Simulation summary

Sb(OH)F2 [Cc] by r2SCAN → volume 14.1 Å³ per atom
Co1 Si2 Tc3 [No. 123] by PBE → volume 12.8 Å³ per atom
Ba1 C3 Pt1 [No. 166] by r2SCAN → volume 16.3 Å³ per atom
Pb2(I2)(CO3)2 [P21/c] by r2SCAN+rVV10 → volume 19.4 Å³ per atom